{"formula": "Cu", "sg": "Fm-3m", "case": "Mn-H pair (Mn on Cu's site and interstitial H), 108-site supercell, 4.01 Å apart, sharing 1 host neighbour, H beside 6 Cu", "xc": "r2SCAN", "shortest hydrogen-copper distance [angstrom]": 1.82}